Crystal & Case & Functional & Remark & Length of the Cl–Si bond [angstrom] & H···acceptor distance of the hydrogen bond accepted from O [angstrom] & Vertical distance above the highest heavy atom of the adsorbate-free surface [angstrom] \\
\hline
surface-hydroxylated m-ZrO₂(-111) (4.5 OH_br/nm²) & Cl atom (bonded to Si; accepting an H bond from O) of intact adsorbed Si(nPr)Cl3, surface coverage 0.75 nm⁻² & r2SCAN+rVV10 & partly dissociated, with a bond stretched by over 18%; at best metastable, as a reacted form is lower; a bond of the surface opens & 2.26 & 2.00 & 1.3 \\